{"formula": "α-cristobalite SiO2(101) with 4.9 single silanols per nm²", "case": "band of the rock of CH3 bonded to N (mixed with the antisymmetric N-C stretch of CH3 bonded to N; the 3rd highest in wavenumber of 3 such; 6 modes per cell) at the reacting site after the step Mg-O-H* + Hf(NMe2)4 → Mg-O-Hf(NMe2)3* + HNMe2 (earlier: MgCp2 binds at O-H and loses Cp as CpH, then H2O replaces the grafted group's Cp with OH, releasing CpH), 1.6 nm² cell", "xc": "r2SCAN+rVV10", "remark": "such values missed their lab check in r2SCAN+rVV10; the product may have lower forms", "harmonic wavenumber of the band's lowest mode [cm-1]": 1069, "harmonic wavenumber of the band's highest mode [cm-1]": 1114, "harmonic wavenumber (as seen by a field normal to the surface) [cm-1]": 1080, "harmonic wavenumber (as seen by a field parallel to the surface) [cm-1]": 1074}